NbRh (space group Pmma), (100) surface, t$_{film}$ = 20.4 Å by PBEsol -> density of states within about 0.2 eV of the Fermi level 0.782 states/eV per atom
BaPdSn (space group P2$_1$3), (001) surface, t$_{film}$ = 10.6 Å by HSE06 -> density of states within about 0.2 eV of the Fermi level 0.437 states/eV per atom